r2SCAN predicts that a neutral As-on-Ga antisite (site 1 of 2) in Ga2Al4PAs5 (P3m1) (36-atom cell, from the pure elements) (remark: doubtful: it includes the strain energy of another functional's geometry) has a defect formation energy of 2.41 eV.

PBE predicts that the neutral point defect $\mathrm{Sn_{Pb}}$ in Pb$_{2}$SnSiGe$_{4}$ (Amm2, No. 38) (32-atom cell, from the pure elements) has a defect formation energy of -0.48 eV.